DFT results

Q: What does r2SCAN+D4 give for In9Ga3Se6TeS5 (P31m, no. 157) (remark: doubtful: it includes the strain energy of another functional's geometry)?
A: The energy of mixing from In3GaSe2S2 and In3GaSe2Te2 in the P3m1 structure is -0.789 meV/atom.